DFT results

When undoped CaCl2 (Pnnm) is measured, the band gap is 10.5 eV (single crystal, XPS and quantum yield).
Q: What does r²SCAN give for a Sc-for-Ca substitution (Sc_Ca) in alpha-PbO2-type calcium dichloride (sublattice concentration 1/8)?
A: The computed largest energy gap near the Fermi level is 4.832 eV and the computed HOMO-LUMO energy gap ΔEHL is 0.696 eV.